| Compound | Symmetry | Method | Result |
|---|---|---|---|
| Ti2TaC2 | C2/c | r²SCAN | color coordinate L* 75; a* coordinate in CIELAB color space 1; CIELAB b* (+ yellow, − blue) 6; C*_ab 6 |
| orthorhombic CaMg2Cu | Cmcm | r²SCAN | cell volume per atom 22.9 A^3/atom |
| Ce2ZrSe5 | Pnma | r²SCAN | electron effective mass m* 1.30 mₑ |
| tetragonal ZrMn2Ga5 | I4/mmm | r²SCAN | G 69.7 GPa; modulus of elasticity 169 GPa; negative ratio of transverse to axial strain 0.21; volumetric mass density 7.38 g/cm³; bulk modulus B 97.7 GPa; A^U 0.04 |